| Crystal | System | Method | Remark | Result |
|---|---|---|---|---|
| α-cristobalite SiO2(101) with 4.9 ≡Si-OH per nm² (one OH per surface Si bearing it) | etch step (*O)3Si(OH) + HF(g) + NH3(g) → (*O)2SiF(OH) + *OH + NH3(g) (HF breaking the Si-O back bond, with NH3 as the proton's relay), surface unit cell of 1.63 nm² | HSE06-D3(BJ)//r2SCAN+rVV10 | r2SCAN+rVV10 missed its lab check on barriers; a barrierless path may exist; a higher saddle may lie on the way; other bonds change too; the saddle covers only a later part of the step | activation barrier (from the adsorbed state) 1.23 eV |
| bare β-Ga2O3(010) slab | etch step *Ga + *OH + HF(g) → *Ga-F + H2O(g) (HF turning OH into H2O; once the site has reacted with 1 HF), 1.37 nm² supercell | HSE06-D3(BJ)//r2SCAN+rVV10 | not checked against measurements; the surface is metastable, as it has a lower form | activation barrier (from the adsorbed state) 0.04 eV; transition-state energy (relative to the separated reactants) -0.23 eV; reverse barrier (from the adsorbed products) 0.98 eV |